Simulation summary

formula  case  functional  remark  result
system of two uncharged N atoms in free space  lowest electronic state found, classical scattering by the repulsive part of the potential, by centre-of-mass energy  scalar-relativistic Hartree-Fock  not checked against measurements  momentum-transfer cross section at 100 eV 1.13 Å²; momentum-transfer cross section at 300 eV 0.637 Å²; momentum-transfer cross section at 1000 eV 0.236 Å²; momentum-transfer cross section at 3000 eV 0.0777 Å²
an isolated pair of neutral Cd and Ba atoms  lowest electronic state found, classical scattering by the repulsive part of the potential, by centre-of-mass energy  scalar-relativistic r2SCAN  not checked against measurements  momentum-transfer cross section at 100 eV 5.66 Å²; momentum-transfer cross section at 300 eV 3.62 Å²; momentum-transfer cross section at 1000 eV 2.08 Å²; momentum-transfer cross section at 3000 eV 1.12 Å²
an isolated pair of neutral Cl and Ba atoms  lowest electronic state found, classical scattering by the repulsive part of the potential, by centre-of-mass energy  scalar-relativistic ωB97M-V  not checked against measurements  momentum-transfer cross section at 100 eV 4.94 Å²; momentum-transfer cross section at 300 eV 2.91 Å²; momentum-transfer cross section at 1000 eV 1.41 Å²; momentum-transfer cross section at 3000 eV 0.681 Å²
K + Hf system (two neutral atoms in free space)  lowest electronic state found, classical scattering by the repulsive part of the potential, by centre-of-mass energy  scalar-relativistic LDA  not checked against measurements  momentum-transfer cross section at 100 eV 4.27 Å²; momentum-transfer cross section at 300 eV 2.60 Å²; momentum-transfer cross section at 1000 eV 1.40 Å²; momentum-transfer cross section at 3000 eV 0.728 Å²
an isolated pair of neutral B atoms  lowest electronic state found, classical scattering by the repulsive part of the potential, by centre-of-mass energy  scalar-relativistic Hartree-Fock  not checked against measurements  momentum-transfer cross section at 100 eV 0.998 Å²; momentum-transfer cross section at 300 eV 0.410 Å²; momentum-transfer cross section at 1000 eV 0.137 Å²; momentum-transfer cross section at 3000 eV 0.0387 Å²
an isolated pair of neutral Rb atoms  lowest electronic state found, classical scattering by the repulsive part of the potential, by centre-of-mass energy  scalar-relativistic r2SCAN  not checked against measurements  momentum-transfer cross section at 100 eV 5.38 Å²; momentum-transfer cross section at 300 eV 3.09 Å²; momentum-transfer cross section at 1000 eV 1.55 Å²; momentum-transfer cross section at 3000 eV 0.813 Å²
He + Tl system (two neutral atoms in free space)  lowest electronic state found, classical scattering by the repulsive part of the potential, by centre-of-mass energy  scalar-relativistic r2SCAN  not checked against measurements  momentum-transfer cross section at 100 eV 1.93 Å²; momentum-transfer cross section at 300 eV 0.984 Å²; momentum-transfer cross section at 1000 eV 0.422 Å²; momentum-transfer cross section at 3000 eV 0.168 Å²
an isolated pair of neutral C and Os atoms  lowest electronic state found, classical scattering by the repulsive part of the potential, by centre-of-mass energy  scalar-relativistic CCSD(T)  not checked against measurements; less sure, as one determinant describes the pair poorly  momentum-transfer cross section at 300 eV 1.59 Å²; momentum-transfer cross section at 1000 eV 0.800 Å²; momentum-transfer cross section at 3000 eV 0.376 Å²
an isolated pair of neutral Te and Tl atoms  lowest electronic state found, classical scattering by the repulsive part of the potential, by centre-of-mass energy  scalar-relativistic Hartree-Fock  not checked against measurements  momentum-transfer cross section at 100 eV 6.04 Å²; momentum-transfer cross section at 300 eV 4.00 Å²; momentum-transfer cross section at 1000 eV 2.34 Å²; momentum-transfer cross section at 3000 eV 1.30 Å²
Kr + In system (two neutral atoms in free space)  lowest electronic state found, classical scattering by the repulsive part of the potential, by centre-of-mass energy  scalar-relativistic CCSD(T)  not checked against measurements  momentum-transfer cross section at 100 eV 5.11 Å²; momentum-transfer cross section at 300 eV 3.16 Å²; momentum-transfer cross section at 1000 eV 1.77 Å²; momentum-transfer cross section at 3000 eV 0.921 Å²
an isolated pair of neutral F and Cu atoms  lowest electronic state found, classical scattering by the repulsive part of the potential, by centre-of-mass energy  scalar-relativistic LDA  not checked against measurements  momentum-transfer cross section at 100 eV 2.26 Å²; momentum-transfer cross section at 300 eV 1.31 Å²; momentum-transfer cross section at 1000 eV 0.642 Å²; momentum-transfer cross section at 3000 eV 0.297 Å²
Mn + Sb system (two neutral atoms in free space)  lowest electronic state found, classical scattering by the repulsive part of the potential, by centre-of-mass energy  scalar-relativistic ωB97M-V  not checked against measurements  momentum-transfer cross section at 100 eV 4.57 Å²; momentum-transfer cross section at 300 eV 2.82 Å²; momentum-transfer cross section at 1000 eV 1.47 Å²; momentum-transfer cross section at 3000 eV 0.777 Å²
an isolated pair of neutral Co and Se atoms  lowest electronic state found, classical scattering by the repulsive part of the potential, by centre-of-mass energy  scalar-relativistic CCSD(T)  not checked against measurements; less sure, as one determinant describes the pair poorly  momentum-transfer cross section at 100 eV 3.62 Å²
Ga + Xe system (two neutral atoms in free space)  lowest electronic state found, classical scattering by the repulsive part of the potential, by centre-of-mass energy  scalar-relativistic LDA  not checked against measurements  momentum-transfer cross section at 100 eV 4.83 Å²; momentum-transfer cross section at 300 eV 2.98 Å²; momentum-transfer cross section at 1000 eV 1.66 Å²; momentum-transfer cross section at 3000 eV 0.870 Å²
C + Sn system (two neutral atoms in free space)  lowest electronic state found, classical scattering by the repulsive part of the potential, by centre-of-mass energy  scalar-relativistic ωB97M-V  not checked against measurements  momentum-transfer cross section at 100 eV 2.72 Å²; momentum-transfer cross section at 300 eV 1.56 Å²; momentum-transfer cross section at 1000 eV 0.759 Å²; momentum-transfer cross section at 3000 eV 0.330 Å²
P + Br system (two neutral atoms in free space)  lowest electronic state found, classical scattering by the repulsive part of the potential, by centre-of-mass energy  scalar-relativistic MP2  not checked against measurements  momentum-transfer cross section at 100 eV 3.76 Å²; momentum-transfer cross section at 300 eV 2.15 Å²; momentum-transfer cross section at 1000 eV 1.05 Å²
an isolated pair of neutral Ag and Sn atoms  lowest electronic state found, classical scattering by the repulsive part of the potential, by centre-of-mass energy  scalar-relativistic LDA  not checked against measurements  momentum-transfer cross section at 100 eV 5.32 Å²; momentum-transfer cross section at 300 eV 3.49 Å²; momentum-transfer cross section at 1000 eV 1.95 Å²; momentum-transfer cross section at 3000 eV 1.07 Å²
an isolated pair of neutral Li and Ru atoms  lowest electronic state found, classical scattering by the repulsive part of the potential, by centre-of-mass energy  scalar-relativistic MP2  not checked against measurements  momentum-transfer cross section at 100 eV 1.88 Å²; momentum-transfer cross section at 300 eV 1.00 Å²; momentum-transfer cross section at 1000 eV 0.443 Å²; momentum-transfer cross section at 3000 eV 0.173 Å²
F + As system (two neutral atoms in free space)  lowest electronic state found, classical scattering by the repulsive part of the potential, by centre-of-mass energy  scalar-relativistic LDA  not checked against measurements  momentum-transfer cross section at 100 eV 2.52 Å²; momentum-transfer cross section at 300 eV 1.54 Å²; momentum-transfer cross section at 1000 eV 0.729 Å²; momentum-transfer cross section at 3000 eV 0.330 Å²
system of two uncharged Ti atoms in free space  lowest electronic state found, classical scattering by the repulsive part of the potential, by centre-of-mass energy  scalar-relativistic CCSD(T)  not checked against measurements; less sure, as one determinant describes the pair poorly  momentum-transfer cross section at 100 eV 3.09 Å²; momentum-transfer cross section at 300 eV 1.84 Å²; momentum-transfer cross section at 1000 eV 0.973 Å²; momentum-transfer cross section at 3000 eV 0.460 Å²
Ti + Cu system (two neutral atoms in free space)  lowest electronic state found, classical scattering by the repulsive part of the potential, by centre-of-mass energy  scalar-relativistic ωB97M-V  not checked against measurements  momentum-transfer cross section at 100 eV 3.20 Å²; momentum-transfer cross section at 300 eV 1.93 Å²; momentum-transfer cross section at 1000 eV 1.03 Å²; momentum-transfer cross section at 3000 eV 0.532 Å²
Hg + Bi system (two neutral atoms in free space)  lowest electronic state found, classical scattering by the repulsive part of the potential, by centre-of-mass energy  scalar-relativistic Hartree-Fock  not checked against measurements  momentum-transfer cross section at 100 eV 6.40 Å²; momentum-transfer cross section at 300 eV 4.28 Å²; momentum-transfer cross section at 1000 eV 2.53 Å²; momentum-transfer cross section at 3000 eV 1.45 Å²
H + Re system (two neutral atoms in free space)  lowest electronic state found, classical scattering by the repulsive part of the potential, by centre-of-mass energy  scalar-relativistic CCSD(T)  not checked against measurements  momentum-transfer cross section at 100 eV 1.19 Å²; momentum-transfer cross section at 300 eV 0.585 Å²; momentum-transfer cross section at 1000 eV 0.227 Å²; momentum-transfer cross section at 3000 eV 0.0840 Å²
F + Cd system (two neutral atoms in free space)  lowest electronic state found, classical scattering by the repulsive part of the potential, by centre-of-mass energy  scalar-relativistic LDA  not checked against measurements  momentum-transfer cross section at 100 eV 3.07 Å²; momentum-transfer cross section at 300 eV 1.81 Å²; momentum-transfer cross section at 1000 eV 0.913 Å²; momentum-transfer cross section at 3000 eV 0.424 Å²
He + Cs system (two neutral atoms in free space)  lowest electronic state found, classical scattering by the repulsive part of the potential, by centre-of-mass energy  scalar-relativistic LDA  not checked against measurements  momentum-transfer cross section at 100 eV 2.04 Å²; momentum-transfer cross section at 300 eV 1.00 Å²; momentum-transfer cross section at 1000 eV 0.391 Å²; momentum-transfer cross section at 3000 eV 0.145 Å²
Sc + Ag system (two neutral atoms in free space)  lowest electronic state found, classical scattering by the repulsive part of the potential, by centre-of-mass energy  scalar-relativistic ωB97M-V  not checked against measurements  momentum-transfer cross section at 100 eV 4.05 Å²; momentum-transfer cross section at 300 eV 2.49 Å²; momentum-transfer cross section at 1000 eV 1.37 Å²; momentum-transfer cross section at 3000 eV 0.697 Å²
C + Ar system (two neutral atoms in free space)  lowest electronic state found, classical scattering by the repulsive part of the potential, by centre-of-mass energy  scalar-relativistic LDA  not checked against measurements  momentum-transfer cross section at 100 eV 2.04 Å²; momentum-transfer cross section at 300 eV 1.10 Å²; momentum-transfer cross section at 1000 eV 0.436 Å²; momentum-transfer cross section at 3000 eV 0.167 Å²
Fe + Sb system (two neutral atoms in free space)  lowest electronic state found, classical scattering by the repulsive part of the potential, by centre-of-mass energy  scalar-relativistic LDA  not checked against measurements  momentum-transfer cross section at 100 eV 4.36 Å²; momentum-transfer cross section at 300 eV 2.76 Å²; momentum-transfer cross section at 1000 eV 1.47 Å²; momentum-transfer cross section at 3000 eV 0.783 Å²
Al + Nb system (two neutral atoms in free space)  lowest electronic state found, classical scattering by the repulsive part of the potential, by centre-of-mass energy  scalar-relativistic LDA  not checked against measurements  momentum-transfer cross section at 100 eV 3.72 Å²; momentum-transfer cross section at 300 eV 2.16 Å²; momentum-transfer cross section at 1000 eV 1.04 Å²; momentum-transfer cross section at 3000 eV 0.492 Å²
Ca + Hf system (two neutral atoms in free space)  lowest electronic state found, classical scattering by the repulsive part of the potential, by centre-of-mass energy  scalar-relativistic LDA  not checked against measurements  momentum-transfer cross section at 100 eV 4.19 Å²; momentum-transfer cross section at 300 eV 2.60 Å²; momentum-transfer cross section at 1000 eV 1.42 Å²; momentum-transfer cross section at 3000 eV 0.744 Å²
an isolated pair of neutral Fe and Pd atoms  lowest electronic state found, classical scattering by the repulsive part of the potential, by centre-of-mass energy  scalar-relativistic r2SCAN  not checked against measurements  momentum-transfer cross section at 100 eV 3.85 Å²; momentum-transfer cross section at 300 eV 2.44 Å²; momentum-transfer cross section at 1000 eV 1.38 Å²; momentum-transfer cross section at 3000 eV 0.746 Å²
B + Ir system (two neutral atoms in free space)  lowest electronic state found, classical scattering by the repulsive part of the potential, by centre-of-mass energy  scalar-relativistic LDA  not checked against measurements  momentum-transfer cross section at 100 eV 2.45 Å²; momentum-transfer cross section at 300 eV 1.48 Å²; momentum-transfer cross section at 1000 eV 0.727 Å²; momentum-transfer cross section at 3000 eV 0.334 Å²